We ran PBE on NbSnS4 (C2/m) and found that its average DOS within approximately ±0.2 eV of the Fermi level is 0.421 states/eV per atom.
We ran r2SCAN on β-Zr (Im-3m) and found that its average DOS within approximately ±0.2 eV of the Fermi level is 1.736 states/eV per atom and its average electron speed at the Fermi level is 4.009 10⁵ m/s.
When NbTa2O6 (P-3m1, no. 164) (biaxially strained by +1.2% in the (0001) plane) is calculated with revPBE, the average DOS within approximately ±0.2 eV of the Fermi level is 0.501 states/eV per atom.
When WAl (Cmmm, no. 65) (constrained to the NbAl lattice) is calculated with r2SCAN, the average DOS within approximately ±0.2 eV of the Fermi level is 0.681 states/eV per atom and the average electron speed at the Fermi level is 6.203 10⁵ m/s.
We ran RPBE on Ga2Cu (P-3m1, no. 164) and found that its average DOS within approximately ±0.2 eV of the Fermi level is 0.284 states/eV per atom and its average electron speed at the Fermi level is 10.51 10⁵ m/s.
When Ag3Cu3Al2 (R-3m) (-3.6% biaxial strain in the (0001) plane) is calculated with PBE (remark: doubtful: the k-mesh, or the interpolation on it, may be too coarse), the average DOS within approximately ±0.2 eV of the Fermi level is 0.265 states/eV per atom.
We ran LDA on TaNbW5Mo (R3m, no. 160) (remark: doubtful) and found that its average DOS within approximately ±0.2 eV of the Fermi level is 0.390 states/eV per atom.
When Hf6AlBSb (P-6) is calculated with PBEsol, the average DOS within approximately ±0.2 eV of the Fermi level is 0.468 states/eV per atom.